wurtzite ZnO in P63mc, Ru on Zn's site, charge 0, spin 2, about Cs symmetry, nucleus: O with 3 Zn at 1.95 to 1.98 Å and 1 Ru at 2.08 Å, 2.08 Å from the atom with the most spin, mean of 2 alike by DFT-HSE06 → oxygen-17 hyperfine interaction tensor eigenvalue closest to zero -10.6 MHz, ¹⁷O principal hyperfine coupling constant (middle by magnitude) -12.7 MHz, largest-magnitude principal value of the ¹⁷O hyperfine tensor -14.8 MHz, core-polarization contribution to the ¹⁷O isotropic hyperfine coupling constant 5.04 MHz